Simulation summary

formula  system  method  remark  coating-induced spin moment change of the ferromagnetic slab [μB per molecule]
adsorbate-free Co(0001) surface  ordered monolayer of the phosphonic acid C11H23O3P (R-PO(OH)2 → RPO3H* + ½ H2, R = undec-10-enyl), 4.76 molecules/nm², 1 per cell  r2SCAN+rVV10 on rev-vdW-DF2 geometries  not checked against measurements; uncertain by about 0.2 μB  0.3